Computed values

| Compound | Case | Method | Remark | Nb 3d5/2 BE shift from Nb with 5 bonded F neighbors in NbF5 vapor (WF of the adsorbate-free surface added) [eV] |
|---|---|---|---|---|
| uncovered (111) face of copper | Nb atom (bonded to 5 F, and to Cu of the surface) of intact adsorbed NbF5, areal coverage of 1.14 per square nanometer | RPBE ΔSCF on r2SCAN+rVV10 geometries | not checked against measurements; less sure for a transition metal in a compound | -5.03 |